| Crystal | Symmetry | Functional | Remark | Enthalpy of formation [eV/atom] |
|---|---|---|---|---|
| CuPt5 | C2/m, #12 | WC | doubtful: it includes the strain energy of another functional's geometry | -0.1 |